Computed values

[r2SCAN+rVV10] Rb3Ag2SnCl9 (P-3m1): colour parameter L* = 42, a* coordinate in CIELAB color space = -5, b* (CIELAB color) = 1, chroma (C*ab) = 5